Computed values

sapphire (alumina), interstitial hydrogen atom paired with hafnium at the aluminum position, lowest-energy structure taken separately for each charge by DFT-HSE06 (remark: the supercell may bias an open shell's anisotropy; not checked against measurements) => ΔE_form at ε_vol = -1.5% (hydrostatic), q = -1, EF at VBM 369 meV, ΔE_form at ε_vol = +1.5% (hydrostatic), q = -1, EF at VBM -359 meV, strain-induced shift in formation energy under -2% in-plane biaxial strain on (001), q = -1, EF = E_VBM 977 meV, strain-induced shift in formation energy under +2% in-plane biaxial strain on (001), q = -1, EF = E_VBM -1143 meV, formation enthalpy change of the defect in charge state -1 with uniaxial loading along [100] to -1% strain, preferred orientation, Fermi energy at the valence-band edge 153 meV, formation enthalpy change of the defect in charge state -1 with uniaxial loading along [100] to +1% strain, preferred orientation, Fermi energy at the valence-band edge -235 meV
ordered Hf0.5Zr0.5O2 in Pc, tantalum at the hafnium position paired with fluorine at the oxygen position, ordered alloy, ground-state structure in each charge state by DFT-HSE06 (remark: not checked against measurements) => ΔE_form at ε_vol = -1.5% (hydrostatic), q = -2, EF at VBM 72 meV, ΔE_form at ε_vol = +1.5% (hydrostatic), q = -2, EF at VBM -64 meV, strain-induced shift in formation energy under -2% in-plane biaxial strain on (001), q = -2, EF = E_VBM -72 meV, strain-induced shift in formation energy under +2% in-plane biaxial strain on (001), q = -2, EF = E_VBM 2 meV, strain-induced shift in formation energy for charge state q = -2 with EF at the valence band maximum, uniaxial stress along [100], ε = -1% -79 meV, strain-induced shift in formation energy for charge state q = -2 with EF at the valence band maximum, uniaxial stress along [100], ε = +1% 63 meV
ZB gallium arsenide, interstitial hydrogen atom paired with magnesium at the gallium position, lowest-energy structure taken separately for each charge by DFT-HSE06 => change in defect formation energy at -1.5% volumetric strain under hydrostatic deformation, charge state 0 110 meV, change in defect formation energy at +1.5% volumetric strain under hydrostatic deformation, charge state 0 -112 meV, formation enthalpy change of the defect in charge state 0 with uniaxial loading along [110] to -1% strain, preferred orientation 16 meV, formation enthalpy change of the defect in charge state 0 with uniaxial loading along [110] to +1% strain, preferred orientation -46 meV
4H-silicon carbide, scandium at the silicon position paired with beryllium at the silicon position, lowest-energy structure taken separately for each charge by DFT-HSE06 (remark: not checked against measurements) => ΔE_form at ε_vol = -1.5% (hydrostatic), q = -2, EF at VBM 169 meV, ΔE_form at ε_vol = +1.5% (hydrostatic), q = -2, EF at VBM -172 meV, strain-induced shift in formation energy under -2% in-plane biaxial strain on (001), q = -2, EF = E_VBM 409 meV, strain-induced shift in formation energy under +2% in-plane biaxial strain on (001), q = -2, EF = E_VBM -826 meV, formation enthalpy change of the defect in charge state -2 with uniaxial loading along [100] to -1% strain, preferred orientation, Fermi energy at the valence-band edge -23 meV, formation enthalpy change of the defect in charge state -2 with uniaxial loading along [100] to +1% strain, preferred orientation, Fermi energy at the valence-band edge -202 meV